[DFT (PBE)] Ta3Nb3As2P4 (space group #44), (1,1) superlattice: E_f = -0.86 eV/atom
[r2SCAN meta-GGA] FeCoNi intermetallic (space group #107) (remark: doubtful: it includes the strain energy of another functional's geometry): E_f = -0.03 eV/atom
[MS2] Cd2SiGeN4 (space group #156), (1,1) superlattice (remark: doubtful: it includes the strain energy of another functional's geometry): E_f = 0.16 eV/atom
[r2SCAN meta-GGA] cesium selenide Cs2Se (space group #225): E_f = -1.29 eV/atom
[DFT (PBEsol)] Ir4Pd3Au3 intermetallic (space group #59), (2,2) superlattice: E_f = 0.28 eV/atom
[r2SCAN+D3(BJ)] KLiClI (space group #160) (remark: doubtful: it includes the strain energy of another functional's geometry): E_f = -1.89 eV/atom
[DFT (PBEsol)] magnesium zinc telluride MgZnTe2 (space group #156): E_f = -0.59 eV/atom
[DFT (PBE)] Ru2GeSi (space group P21): E_f = -0.43 eV/atom
[optB88-vdW] tantalum molybdenum selenide TaMoSe4 (space group #187) (remark: doubtful: it includes the strain energy of another functional's geometry): E_f = -0.73 eV/atom
[revPBE+D3(BJ)] Sn4S4Se3Te (space group P3m1) (remark: doubtful: it includes the strain energy of another functional's geometry): E_f = -0.44 eV/atom
[PET-OMAD-S (machine-learned potential)] TaNbSi2C4 (space group P3m1), 2 + 2 superlattice: E_f = 0.10 eV/atom
[MS2] Cs2LiBi (space group Cmcm) (remark: doubtful: it includes the strain energy of another functional's geometry): E_f = -0.43 eV/atom
[r2SCAN meta-GGA] lanthanum platinum germanide LaPtGe (space group #109): E_f = -1.22 eV/atom
[DFT (PBE)] Al3Ga3P2As4 (space group #115), (1,1) superlattice: E_f = -0.44 eV/atom
[DFT (PBEsol)] Ga3Sb2As (space group #115): E_f = -0.16 eV/atom
[r2SCAN meta-GGA] In3GaAl2As6 (space group P-4m2) (remark: doubtful: it includes the strain energy of another functional's geometry): E_f = -0.47 eV/atom